Calculations on BaLuSb (I4/mmm) with r2SCAN+rVV10 yield a formation energy from the elements of -0.96 eV per atom.
With PBE, we obtain for triclinic Cs7Li2O8P2(100) (P-1) a specific surface energy of 0.07 J m-2.
With PBEsol, we obtain for tetragonal PtReRh2 (P4mm) a V/N of 14.1 Å3/atom.
With r²SCAN, we obtain for hexagonal CuLaPb (P63mc) a V/N of 25.5 Å3/atom.
Calculations on Ge, doped with 10^20.22 cm⁻³ Ga, grown at 900 °C with our DFT code (r2SCAN) yield a log₁₀ of the valence-band hole concentration in cm⁻³ of 20.22, a log10 of the solubility limit in cm⁻³ of 20.94 and a supersaturation (μ − μ_sat) of -0.604 eV.
With r2SCAN+rVV10, we obtain for tetragonal CdHg2MgS4 (P-4m2) a formation energy from the elements of -0.70 eV per atom.
Calculations on trigonal GeO6SbSc (P312) with r²SCAN yield a formation energy from the elements of -2.29 eV per atom.
With r²SCAN, we obtain for K3Na(SO4)2 (P-3m1) a magnetic moment per atom of 0.00 μ_B/atom.
Calculations on rhombohedral AcO3Sc (R-3c) with DD-r2SCANH with spin-orbit coupling yield a DD-r²SCANH direct–fundamental gap difference Eg,dir − Eg of 0.00 eV.
With PBE segregation energy in McLean's isotherm, we obtain for Cu–0.18 at.% Zr alloy (80 nm grain size, Σ5(310) GBs) a solute retained in the grain interiors of 0.037 at%.
With r²SCAN, we obtain for Li2Ba3P2 (R-3m) a formation energy from the elements of -0.91 eV per atom.
Calculations on ZnSe doped to 10^18 cm⁻³ with arsenic and grown at 600 °C with the anion chemical potential a fraction 0.1 of the way from the anion-poor to the anion-rich limit with VASP (PBEsol) yield a log₁₀ of the valence-band hole concentration in cm⁻³ of 16.96, a log₁₀ of the charge carried by compensating defects in e per cm³ of 13.99 and a supersaturation (μ − μ_sat) of -0.129 eV.
With r²SCAN, we obtain for trigonal CF2Y2 (P-3m1) (face: (0 0 1)) a relative area of the {0001} form in the equilibrium morphology of 54 %.
With r²SCAN, we obtain for trigonal BiO6PbY (P312) a formation energy from the elements of -1.74 eV per atom.
With PBEsol, we obtain for FeCo2Sn2S2 (C2/m) a magnetic moment per atom of 0.00 μ_B/atom.
With r2SCAN+rVV10, we obtain for hexagonal ThTe (thorium monotelluride) (P-6m2) a volumetric mass density of 9.47 g cm⁻³, a formation energy with respect to competing phases of 30 meV per atom, an E_coh of 5.68 eV per atom and a N(EF) of 0.31 per eV per atom. When ThTe (CsCl type, Pm-3m) is measured, the density is 10.63 g/cm³ (X-ray density).